## aqueous [Mn(C6H5O7)(H2O)3], octahedral, quintet, ligand bound by 1 alcohol O and 2 carboxyl O, protonated at carboxyl O; ligand, in any protonation state: citrate
ωB97M-V/SMD//B3LYP-D4 with no outer waters results
intrinsic atomic orbital charge on Mn: 1.68 e
intrinsic atomic orbital charge on the citrate ligand: -2.08 e
mean intrinsic atomic orbital charge per water ligand: 0.14 e
intrinsic atomic orbital charge on the most positive H: 0.452 e
spin population on Mn: 3.88

## monoanion [Mn(C6H4O2)(OH)(H2O)2]⁻ in water solution, distorted trigonal bipyramidal, sextet, ligand bound by 2 phenolic O; ligand, in any protonation state: catecholate
ωB97M-V/SMD//B3LYP-D4 with no outer waters results
intrinsic atomic orbital charge on Mn: 1.40 e
intrinsic atomic orbital charge on the catecholate ligand: -1.71 e
mean intrinsic atomic orbital charge per water ligand: 0.06 e
intrinsic atomic orbital charge on the hydroxide ligand: -0.81 e
intrinsic atomic orbital charge on the most positive H: 0.428 e
spin population on Mn: 4.76